Calculated properties

A free-standing 1.12 nm thick (111) film of OsAl (space group Pm-3m) (13 atomic layers, both faces Al-terminated, 300 K, current along [10-1]) was studied in DFT (r2SCAN) (remark: not checked against measurements), where its ballistic conductance per unit width at E − EF = -0.2 eV equals 11.8 G₀/nm, its ballistic conductance per unit width at E − EF = -0.1 eV equals 12.2 G₀/nm, its ballistic conductance per unit width at E − EF = +0.1 eV equals 10.3 G₀/nm and its ballistic conductance per unit width at E − EF = +0.2 eV equals 10.1 G₀/nm.